[r2SCAN+rVV10] Sn3Br4I2 (P-3m1, trigonal) (remark: doubtful): hole mass (harmonic mean over directions) = 1.425 m_e
[LDA] Mg2SOCl2 (C2) (remark: doubtful): hole mass (harmonic mean over directions) = 1.211 m_e